{"compound": "ordered Cd₀.₇₅Zn₀.₂₅Te", "space_group": "I4̄2m, tetragonal", "method": "DFT-HSE06", "calculated band gap [eV]": 1.68}
{"compound": "InSbTe₃", "space_group": "R3m, rhombohedral", "method": "DFT-HSE06", "remark": "without spin-orbit coupling", "calculated band gap [eV]": 0.12}
{"compound": "KAlTe₂", "space_group": "I4/mcm, tetragonal", "system": "start: r²SCAN", "method": "GW (G0W0@r2SCAN)", "calculated band gap [eV]": 3.04}
{"compound": "SrZn(SeO3)2", "space_group": "P21/c", "method": "DD-r2SCANH with spin-orbit coupling", "calculated band gap [eV]": 7.55}
{"compound": "SnW₂O₈", "space_group": "P2/c, monoclinic", "method": "DFT-HSE06", "calculated band gap [eV]": 4.35}
{"compound": "Ti5Al2Sn", "space_group": "I4/mmm", "method": "DFT-r2SCAN", "calculated band gap [eV]": 0.00}
{"compound": "TlSr₈Al₁₁O₂₄Se₂", "space_group": "P4̄, tetragonal", "method": "DFT-HSE06", "calculated band gap [eV]": 3.40}
{"compound": "LaGaTe₂", "space_group": "Pmc2₁, orthorhombic", "method": "DFT-HSE06", "calculated band gap [eV]": 0.00}
{"compound": "BaCN₂", "space_group": "R3̄m, rhombohedral", "method": "DFT-HSE06", "calculated band gap [eV]": 4.01}
{"compound": "Ga₃Rh(NO₂)₄(NO₃)₁₆", "space_group": "P1, triclinic", "method": "DFT-HSE06", "calculated band gap [eV]": 3.13}
{"compound": "ZrNi₂Si₃", "space_group": "I4/mmm, tetragonal", "method": "DFT-PBEsol", "calculated band gap [eV]": 0.00}
{"compound": "TaSb₃O₇", "space_group": "P2₁, monoclinic", "method": "DFT-HSE06", "calculated band gap [eV]": 3.77}
{"compound": "LiSr4B3N6", "space_group": "Im-3m", "method": "an optimally tuned hybrid with spin-orbit coupling", "calculated band gap [eV]": 3.98}
{"compound": "In₂₈Ga₃AsO₄₈", "space_group": "P1̄, triclinic", "method": "HSEsol", "calculated band gap [eV]": 1.43}
{"compound": "cubic HfO2", "space_group": "Fm-3m", "experiment": "HfO2 (phase not stated): band gap = 5.68 eV", "method": "QSGW", "calculated band gap [eV]": 6.81}
{"compound": "BaMgSi", "space_group": "P4/nmm, tetragonal", "method": "DFT-HSE06", "calculated band gap [eV]": 0.00}